{"formula": "trimethylsilylated α-cristobalite SiO2(101) (2.4 OSiMe3/nm², 2.4 OH/nm²)", "case": "C atom (in a molecule with no bond to the surface; bonded to 2 O and C) of intact adsorbed EtCOOH, coverage 0.61 × 10¹⁴ cm⁻²", "xc": "r²SCAN on r²SCAN+rVV10 geometries", "remark": "one of several forms of this termination; at best metastable, as a reacted form is lower", "ground-state QTAIM charge of C [e]": 1.61}
{"formula": "bare Cu(111)", "case": "C atom (bonded to 2 H, C and Ru) of intact adsorbed RuCpEt(CO)2, coverage 1.14 per nm²", "xc": "r²SCAN on r²SCAN+rVV10 geometries", "ground-state QTAIM charge of C [e]": -0.10, "Bader charge of C with the core hole (hole charge included) [e]": -1.03, "increase in the adsorbate's Bader electron population with the core hole (an overestimate of the charge transfer)": 0.76}
{"formula": "4H-carborundum", "case": "Pt interstitial, 4H host, defect charge 0", "xc": "DFT-r2SCAN", "net Bader charge of one carbon atom located 2.0 Å from the center of the defect, for the lower-valued of 2 kinds of site there [e]": -2.31, "q_Bader(C) for one atom 2.0 Å from the defect center (higher of 2 distinct values at this distance) [e]": -2.24, "Si Bader charge (one atom, 2.1 Å from the defect center) [e]": 2.54, "C Bader charge (one atom, 2.2 Å from the defect center) [e]": -2.48, "net Bader charge of one silicon atom located 2.3 Å from the center of the defect, for the lower-valued of 2 kinds of site there [e]": 2.64, "q_Bader(Si) for one atom 2.3 Å from the defect center (higher of 2 distinct values at this distance) [e]": 2.71}
{"formula": "hydroxylated (-111) surface of monoclinic ZrO2 with 4.5 bridging OH groups per nm²", "case": "C atom (in C4H12N2Zr; bonded to 3 H and N; one of 4 alike) of the adsorbed product of the step O-H* + O-Zr(NMe2)3* → (O)2Zr(NMe2)2* + HNMe2 (earlier: Zr(NMe2)4 binds at O-H and loses NMe2 as HNMe2), coverage 0.75 × 10¹⁴ cm⁻²", "xc": "r²SCAN on r²SCAN+rVV10 geometries", "remark": "the product may have lower forms", "ground-state QTAIM charge of C [e]": 0.34, "Bader charge of C with the core hole (hole charge included) [e]": -0.75, "increase in the adsorbate's Bader electron population with the core hole (an overestimate of the charge transfer)": 0.16, "peak-to-peak variation of the initial-state carbon 1s shift among like atoms [eV]": 0.31}
{"formula": "NH2/NH-terminated β-Si3N4(0001) with 6.0 NH2 nm⁻² and 6.0 NH nm⁻²", "case": "C atom (in a molecule with no bond to the surface; bonded to 3 H and N; one of 4 alike) of intact adsorbed Hf(NEtMe)4, coverage 0.67 × 10¹⁴ cm⁻²", "xc": "r²SCAN on r²SCAN+rVV10 geometries", "ground-state QTAIM charge of C [e]": 0.36, "Bader charge of C with the core hole (hole charge included) [e]": -0.74, "increase in the adsorbate's Bader electron population with the core hole (an overestimate of the charge transfer)": 0.06, "peak-to-peak variation of the initial-state carbon 1s shift among like atoms [eV]": 0.29}
{"formula": "aminated m-HfO2(001) with 3.8 bridging NH2/nm² and 3.8 bridging OH/nm²", "case": "C atom (in C7H5CoO2; bonded to O and Co) of reacted CoCp(CO)2 (turned into C7H7CoNO2 (with NH2 from the slab, on Hf)), coverage 0.95 × 10¹⁴ cm⁻²", "xc": "r²SCAN on r²SCAN+rVV10 geometries", "remark": "the surface is metastable, as it has a lower form; other products may be lower", "ground-state QTAIM charge of C [e]": 0.82}
{"formula": "β-gallium sesquioxide", "sg": "C2/m, #12", "case": "Zn–C complex (Zn(Ga)–C(O)), charge +3, on the O site with 3 Ga at 1.84 to 1.94 Å and the Ga site with 4 O at 1.84 to 1.87 Å, atom: C with 3 O at 1.28 to 1.31 Å, part of the defect", "xc": "DFT-r2SCAN", "C Bader charge q (ground state) [e]": 2.31}
{"formula": "clean Ni(111) surface", "case": "C atom (in C6H18N3Ti; bonded to 3 H and N; one of 6 alike) of the adsorbed product of the step Ti(NMe2)4 → Ti(NMe2)3* + NMe2*, coverage 1.20 × 10¹⁴ cm⁻²", "xc": "r²SCAN on r²SCAN+rVV10 geometries", "remark": "the product may have lower forms", "ground-state QTAIM charge of C [e]": 0.38, "peak-to-peak variation of the initial-state carbon 1s shift among like atoms [eV]": 0.41}